DFT results

HSE06 ΔSCF on r2SCAN geometries predicts that a Zn atom (neighbours O at 1.90, 1.91, 1.97 and 1.98 Å; nearest metal Zn at 2.91 Å) in low-density amorphous InGaZnO4 (4.75 g/cm³) (defect-free, quenched sample 4) (remark: not checked against measurements; a learned potential made the glass) has a core-electron binding energy shift ΔCEBE of Zn 2p from the Zn mean in the defect-free film of -0.65 eV.